Computed values

| Crystal | Space group | Theory | Result |
|---|---|---|---|
| tetragonal Ti$_2$RhCu$_2$Ge$_2$Si$_2$ | P4/nmm | r2SCAN | volumetric mass density 6.79 g/cm3; energy relative to the most stable decomposition products 103 meV/atom; cohesion energy 4.85 eV/atom; DOS(E$_F$) 0.42 per eV per atom |
| orthorhombic La$_5$Ge$_8$ | Fdd2 | HSE06 | volumetric mass density 6.41 g/cm3; energy relative to the most stable decomposition products -6 meV/atom |
| triclinic Te$_2$SO$_3$ | P1 | r2SCAN+rVV10 | volumetric mass density 4.55 g/cm3; energy relative to the most stable decomposition products 62 meV/atom; cohesion energy 3.61 eV/atom; DOS(E$_F$) 0.12 per eV per atom |
| monoclinic Ti$_5$NiN | C2/m | r2SCAN | volumetric mass density 5.27 g/cm3; energy relative to the most stable decomposition products 17 meV/atom; cohesion energy 5.44 eV/atom; DOS(E$_F$) 0.66 per eV per atom |
| V3PdSb3 | P63/mmc | r2SCAN+rVV10 | volumetric mass density 7.81 g/cm3; energy relative to the most stable decomposition products 289 meV/atom; cohesion energy 3.99 eV/atom; DOS(E$_F$) 0.54 per eV per atom |
| orthorhombic CoRh$_2$ | Pnma | r2SCAN | volumetric mass density 11.25 g/cm3; energy relative to the most stable decomposition products 53 meV/atom; cohesion energy 5.17 eV/atom; DOS(E$_F$) 1.11 per eV per atom |
| monoclinic Y$_2$Pt$_3$Si | P2$_1$/c | r2SCAN | volumetric mass density 11.39 g/cm3; energy relative to the most stable decomposition products 27 meV/atom; cohesion energy 6.27 eV/atom; DOS(E$_F$) 0.36 per eV per atom |
| MgScZrN3 | C2/m | r2SCAN | volumetric mass density 4.90 g/cm3; energy relative to the most stable decomposition products 6 meV/atom; cohesion energy 6.09 eV/atom |
| hexagonal Ni$_2$SeS | P-6m2 | r2SCAN+rVV10 | volumetric mass density 6.37 g/cm3; energy relative to the most stable decomposition products 8 meV/atom; cohesion energy 4.32 eV/atom |
| Cu3ZrO5 | P-1 | r2SCAN | volumetric mass density 5.91 g/cm3; energy relative to the most stable decomposition products 204 meV/atom; cohesion energy 5.07 eV/atom |
| monoclinic Zn$_2$(CO$_3$)S | P2 | r2SCAN+rVV10 | volumetric mass density 4.37 g/cm3; energy relative to the most stable decomposition products 37 meV/atom; cohesion energy 4.64 eV/atom |
| tetragonal Y$_2$Fe$_3$RhGe$_4$ | P-4m2 | PBEsol | volumetric mass density 7.71 g/cm3; energy relative to the most stable decomposition products 9 meV/atom; DOS(E$_F$) 0.71 per eV per atom |
| orthorhombic Ti$_3$Mo$_2$Mn$_4$Al$_3$C$_6$ | Cmcm | r2SCAN | volumetric mass density 5.82 g/cm3; energy relative to the most stable decomposition products 28 meV/atom; cohesion energy 5.74 eV/atom; DOS(E$_F$) 0.30 per eV per atom |
| monoclinic CaMg$_{15}$Si$_8$ | Pm | r2SCAN | volumetric mass density 2.18 g/cm3; energy relative to the most stable decomposition products 81 meV/atom; cohesion energy 2.87 eV/atom; DOS(E$_F$) 0.09 per eV per atom |
| CuVF3 | P4mm | r2SCAN+U | volumetric mass density 4.06 g/cm3; energy relative to the most stable decomposition products 78 meV/atom; DOS(E$_F$) 0.11 per eV per atom |
| CuMgV2O6 | P-1 | r2SCAN+U | volumetric mass density 4.77 g/cm3; energy relative to the most stable decomposition products 43 meV/atom |
| orthorhombic YInTiO$_5$ | Cmc2$_1$ | r2SCAN | volumetric mass density 5.60 g/cm3; energy relative to the most stable decomposition products 99 meV/atom; cohesion energy 6.17 eV/atom |
| Nb4Mn6NiBe | P-3m1 | PBEsol | volumetric mass density 8.54 g/cm3; energy relative to the most stable decomposition products -3 meV/atom; DOS(E$_F$) 0.57 per eV per atom |
| rhombohedral CoGaSn$_2$Sb$_3$ | R-3m | r2SCAN+rVV10 | volumetric mass density 6.37 g/cm3; energy relative to the most stable decomposition products 196 meV/atom; cohesion energy 3.26 eV/atom; DOS(E$_F$) 0.17 per eV per atom |
| orthorhombic RbKAgO(NO$_3$) | Pca2$_1$ | r2SCAN | volumetric mass density 3.63 g/cm3; energy relative to the most stable decomposition products 65 meV/atom; cohesion energy 3.49 eV/atom |
| monoclinic NiAl$_3$O$_4$(OH)$_4$ | P2$_1$ | r2SCAN+U | volumetric mass density 3.79 g/cm3; energy relative to the most stable decomposition products 15 meV/atom |
| monoclinic K$_2$Ag$_4$S$_3$ | C2/m | r2SCAN+rVV10 | volumetric mass density 5.01 g/cm3; energy relative to the most stable decomposition products -16 meV/atom; cohesion energy 3.24 eV/atom |
| monoclinic NiCoSe$_4$ | P2$_1$/c | r2SCAN | volumetric mass density 6.81 g/cm3; energy relative to the most stable decomposition products 12 meV/atom; cohesion energy 3.57 eV/atom; DOS(E$_F$) 0.23 per eV per atom |
| triclinic Mo$_3$BN$_5$ | P-1 | r2SCAN | volumetric mass density 5.85 g/cm3; energy relative to the most stable decomposition products 148 meV/atom; cohesion energy 5.82 eV/atom; DOS(E$_F$) 0.09 per eV per atom |